First-principles data

We ran r2SCAN+rVV10 on Bi<sub>3</sub>In<sub>8</sub>Ba<sub>3</sub> (space group Immm, #71) and found that its real part ε<sub>1</sub> of the complex permittivity for 633 nm light is -7.9 and its ε″(633 nm) is 20.
When TaAlBa<sub>2</sub>S<sub>6</sub> (space group R-3m, #166) is calculated with r2SCAN meta-GGA, the E_above_hull is 88 meV/atom, the cohesive energy is 5.03 eV atom⁻¹, the density is 4.86 g/cm³ and the SOC-corrected formation energy is -1.699 eV atom⁻¹.
We ran r2SCAN meta-GGA on Ru<sub>2</sub>ZrSc (space group Fm-3m, #225) and found that its real part ε<sub>1</sub> of the complex permittivity for 633 nm light is 3.7 and its ε″(633 nm) is 20.
We ran r2SCAN meta-GGA on TaNi2Zn (space group P4/mmm) and found that its CIE L* is 81, its colour parameter a* is -2, its color parameter b* is 13 and its CIELAB chroma is 13.
When Rh<sub>2</sub>NbMg (space group I4/mmm, #139) is calculated with r2SCAN meta-GGA, the mean Bader basin volume V<sub>Bader</sub> of Mg is 5.0 Å³, the mean Bader basin volume V<sub>Bader</sub> of Nb is 13.8 Å³ and the mean Bader basin volume V<sub>Bader</sub> of Rh is 21.1 Å³.
When WRu2Zn (space group P4/mmm) is calculated with r2SCAN meta-GGA, the incompressibility is 250 GPa.
When YNa<sub>2</sub>F<sub>6</sub> (space group P-62m, #189) is calculated with r2SCAN meta-GGA, the ρλ product along the least favorable axis is 82.2 ×10⁻¹⁶ Ω m² and the spin polarization P of the electric current is -100 %.
We ran r2SCAN meta-GGA on EuAl2 (space group Fd-3m) and found that its average interband ε₂ between 800 and 2500 nm is 44.
We ran r2SCAN+rVV10 on C3H5KN4O3S (space group P21/c) and found that its mean Bader basin volume V<sub>Bader</sub> of K is 19.3 Å³, its mean Bader basin volume V<sub>Bader</sub> of C is 8.7 Å³, its mean Bader basin volume V<sub>Bader</sub> of O is 18.0 Å³, its mean Bader basin volume V<sub>Bader</sub> of N is 13.1 Å³, its mean Bader basin volume V<sub>Bader</sub> of H is 5.6 Å³ and its mean Bader basin volume V<sub>Bader</sub> of S is 5.0 Å³.
We ran r2SCAN meta-GGA on Mn3Ga (space group P4mm) and found that its real part ε<sub>1</sub> of the complex permittivity for 633 nm light is -1.5 and its ε″(633 nm) is 21.
We ran r2SCAN+rVV10 on Ni<sub>3</sub>GeTe<sub>2</sub> (space group P6<sub>3</sub>/mmc, #194) and found that its Fermi-level density of states g(E<sub>F</sub>) in the presence of SOC is 0.57 per eV per atom.
When La5Sn2C2 (space group Pbam) is calculated with r2SCAN meta-GGA, the elastic shear modulus is 24.9 GPa, the E-modulus is 64.5 GPa, the transverse contraction ratio is 0.30, the density is 6.21 g/cm³, the bulk modulus −V(∂P/∂V) is 51.0 GPa and the elastic anisotropy index Aᵁ is 0.85.
We ran r2SCAN meta-GGA on BaMg6In4 (space group P-6m2) and found that its ω<sub>p</sub> is 3.72 eV, its root-mean-square Fermi velocity is 6.91 ×10⁵ m/s, its ρ<sub>0λ</sub> product is 25.5 ×10⁻¹⁶ Ω m², its minimum plasma energy ħω_p is 3.52 eV, its max. plasma freq. is 4.10 eV and its product of bulk resistivity and mean free path (ρ<sub>0λ</sub>) along the optimal axis is 20.9 ×10⁻¹⁶ Ω m².
We ran r2SCAN meta-GGA on TiTa (space group P4/nmm) and found that its occupation n_3d per Ti atom is 2.9, its barycentre of the filled part of the Ti 3d band referenced to the Fermi energy is -1.13 eV, its occupation n_5d per Ta atom is 4.1 and its barycentre of the filled part of the Ta 5d band referenced to the Fermi energy is -1.70 eV.
We ran r2SCAN meta-GGA on Zn<sub>3</sub>Ni<sub>2</sub>Sc<sub>2</sub> (space group C2/m, #12) and found that its CIE L* is 77, its colour parameter a* is 3, its color parameter b* is 1 and its CIELAB chroma is 3.
When TiFe2Zn (space group P4/mmm) is calculated with r2SCAN meta-GGA, the interband part of Im ε(ω) at a photon energy of 3 eV is 17 and the interband part of Im ε(ω) at a photon energy of 5 eV is 5.3.
When Sn<sub>2</sub>UNa<sub>3</sub>Te<sub>6</sub> (space group C2/m, #12) is calculated with r2SCAN+rVV10, the minimum U–Te interatomic distance is 3.01 Å, the minimum Sn–Te interatomic distance is 3.14 Å and the minimum Na–Te interatomic distance is 3.20 Å.
We ran r2SCAN shifted to the HSE06 gap on SrCmAtO<sub>6</sub> (space group P-31c, #163) and found that its calculated energy difference ΔE (absorption onset minus band gap) is 0.23 eV, its energy at which direct absorption first reaches 10 per micrometre is 2.68 eV, its optical absorption coefficient for vertical transitions at a wavelength of 589 nm is 0.93 per μm and its photovoltaic efficiency limit of a 0.5 μm film from direct optical transitions is 17.8 %.
We ran r2SCAN meta-GGA on V<sub>7</sub>B<sub>4</sub>C<sub>4</sub> (space group Immm, #71) and found that its ΔE<sub>f</sub> is -0.71 eV atom⁻¹.
We ran r2SCAN meta-GGA on Li4SnO4 (space group Cmcm) and found that its a-axis electron effective mass is 0.53 m_0, its effective mass of electrons along the crystallographic b axis is 0.55 m_0 and its electron effective mass along c is 0.58 m_0.
We ran r2SCAN+U shifted to the HSE06 gap on CsUF5 (space group Imma) and found that its static refractive index n(0) is 1.45, its high-frequency dielectric constant is 2.10, its optical constant n at 589 nm is 1.46, its Δn(λ → ∞) is 0.029, its birefringence (λ = 589 nm) is 0.029 and its V<sub>d</sub> is 66.
We ran r2SCAN meta-GGA on W2CoRh (space group I4/mmm) and found that its unscreened free-carrier plasma energy ħω_p is 5.75 eV, its minimum unscreened plasma energy over polarizations is 4.50 eV, its lowest bulk plasmon energy is 10.16 eV, its plasmonic quality factor −ε<sub>1</sub>/ε<sub>2</sub> at 633 nm is 0.07, its percentage of solar radiation absorbed by an opaque slab is 34 % and its T<sub>lum</sub> (film thickness 10 nm) is 12 %.
When MnSe (space group Amm2, #38) is calculated with r2SCAN shifted to the HSE06 gap, the static refractive index n(0) is 2.57, the high-frequency dielectric constant is 6.60, the optical constant n at 589 nm is 2.82, the Δn(λ → ∞) is 0.085, the birefringence (λ = 589 nm) is 0.108 and the energy at which direct absorption first reaches 1 per micrometre is 2.68 eV. In experiments on MnSe (Fm-3m), the refractive index is 2.83 (extrapolated to infinite wavelength). In experiments on MnSe (α, Fm-3m), the electronic permittivity is 8 (between 0.1 and 1.0 eV, infrared reflectivity dispersion analysis).
We ran r2SCAN meta-GGA on Y6Se3S2 (space group C2/m) and found that its average net Bader charge per Y atom is 1.45 e, its average net Bader charge per Se atom is -1.63 e and its average net Bader charge per S atom is -1.91 e.